DFT results

Formula; Symmetry; System; Theory; Remark; Formation energy E_f [eV]
Sc4Pt2PdCu; R-3m; neutral copper antisite on the palladium site, 32-atom host supercell, chemical potentials taken from the elemental phases; GGA-PBEsol; -; 1.18
HfZrAu2; P4mm; neutral Hf vacancy, 32-atom cell, from the pure elements; PET-OMat-S (machine-learned potential); -; 3.06
ordered AlAs0.5Sb0.5; P3m1; neutral missing arsenic atom (site 2 of 2), 32-atom host supercell, chemical potentials taken from the elemental phases; PET-OMat-S (machine-learned potential); -; 3.74
Hf3Ti7Ga3Sb3; P-62m; neutral antimony antisite on the hafnium site, 32-atom host supercell, chemical potentials taken from the elemental phases; r2SCAN+SOC; doubtful: it includes the strain energy of another functional's geometry; 2.64
TiNb3C3; R3m; neutral nitrogen interstitial, 28-atom host supercell, chemical potentials taken from the elemental phases; PET-OMat-S (machine-learned potential); -; -2.40
CaLa2In9; P4/mmm; neutral missing indium atom (site 2 of 4), 24-atom host supercell, chemical potentials taken from the elemental phases; r2SCAN+SOC; doubtful: it includes the strain energy of another functional's geometry; 1.38
TaWMo2N4; C2; neutral N vacancy (next to 3 Mo, 2 Ta and 1 W), 24-atom cell, from the pure elements; r²SCAN; -; 1.32
In2Ga2P3As; R3m; neutral gallium antisite on the indium site (site 2 of 4), 48-atom host supercell, chemical potentials taken from the elemental phases; GGA-PBEsol; -; -0.53